Computed values

When Zn/Rh(111) (single adatom) is calculated with PBEsol, the shortest adatom–Rh bond length at the global-minimum site is 2.49 Å, the adatom height at the lowest-energy site, relative to the outermost atom of the clean surface is 1.93 Å, the QTAIM (Bader) charge at the minimum-energy site is 0.34 e, the absolute value of the Hirshfeld-projected spin moment on the adatom, most stable site is 0.00 Bohr magnetons and the relative energy of the hcp site with respect to the fcc site is -0.014 eV.